Computed values

WC gives Mg2NaInSe4 (Cm) an energy of formation of -1.00 eV/atom. HSE06 hybrid DFT gives Sn₂In₂STe₄ (P-3m1, trigonal) (remark: doubtful: it includes the strain energy of another functional's geometry) an energy of formation of -0.32 eV/atom. GGA-PBEsol gives Cs4OCl2 (I4/mmm) an energy of formation of -1.56 eV/atom. HSE06 hybrid DFT gives ScNbP₂ (R3m, rhombohedral) an energy of formation of -1.38 eV/atom. optB86b-vdW predicts that Ti₃PtZn₂ (P-3m1, trigonal) has an energy of formation of -0.40 eV/atom. AM05 predicts that CsTcF₆ (Fm-3m, cubic) has an energy of formation of -2.36 eV/atom. HSE06 hybrid DFT predicts that NiPdAu₂Sn₈ (I4/mmm, tetragonal) has an energy of formation of -0.17 eV/atom. r2SCAN+D3(BJ) gives Mg₂Al₂S₂Se₃ (P-3m1, trigonal) an energy of formation of -1.36 eV/atom. r2SCAN+D3(BJ)-ATM predicts that YGaF6 (Fm-3m) has an energy of formation of -3.66 eV/atom. PET-OMat-S+D3(BJ) (machine-learned potential) predicts that Sb8Te3S9 (Pm) has an energy of formation of -0.29 eV/atom. SOGGA11 gives HfNbV₂C₄ (Pmm2, orthorhombic) an energy of formation of -0.82 eV/atom. GGA-PBEsol predicts that LaTaNbPt₂ (I-4m2, tetragonal) has an energy of formation of -0.43 eV/atom. r2SCAN meta-GGA gives Sc4PSb3 (Cmmm) an energy of formation of -1.23 eV/atom. BEEF-vdW gives V4I5Br3 (Cm) (remark: not the ground state) an energy of formation of -0.84 eV/atom. r2SCAN meta-GGA gives HfTaV (Imma, orthorhombic) an energy of formation of 0.08 eV/atom. HSE06 hybrid DFT predicts that Sn6SiO8 (F-43m) has an energy of formation of -1.54 eV/atom. HSE06 hybrid DFT gives Ca2RhN2 (I4/mmm) (remark: doubtful: it includes the strain energy of another functional's geometry) an energy of formation of -0.52 eV/atom. SevenNet-l3i5 (machine-learned potential) predicts that Mg₂CdHgZnS₅ (Cm, monoclinic) has an energy of formation of -0.87 eV/atom. GGA-PBEsol gives LiAgIn2S4 (I-4) an energy of formation of -0.70 eV/atom. DFT-LDA predicts that ZrRhNiCu (Pmmm, orthorhombic) has an energy of formation of -0.52 eV/atom. HSE06 hybrid DFT predicts that BaCd2AgGe (I4mm) (remark: doubtful: it includes the strain energy of another functional's geometry) has an energy of formation of -0.35 eV/atom. GGA-PBEsol gives HfGa₇ (Fm-3m, cubic) an energy of formation of -0.16 eV/atom. HSE06 hybrid DFT gives TaNbCo3Cu (R3m) an energy of formation of 0.35 eV/atom. HSE06 hybrid DFT gives K₂SeI₄ (I4/mmm, tetragonal) an energy of formation of -0.97 eV/atom.